Calculated properties

With r²SCAN, we obtain for a Cd_Cu center (6-fold site) in Ca3Cu8 in Im-3m, no. 229 (3.12% Cd) a cell parameter a of 9.098 angstrom, an average distance from the dopant site to its 6 nearest neighbors of 2.603 angstrom and a volumetric strain based on volume per atom of 2.058 %.